RPBE on rescaled r2SCAN geometries gives an unsupported (110) film with a thickness of 0.68 nm, made of Ir (iridium) (Fm-3m) (5 layers of atoms, upper face decorated with ordered oxygen adatoms (9.5 nm⁻²), J ∥ [001], T = 300 K) (remark: not checked against measurements; for the clean film: functionals differ widely on its moments) a ratio to the clean film's ballistic conductance (along the same crystal direction) of 0.490.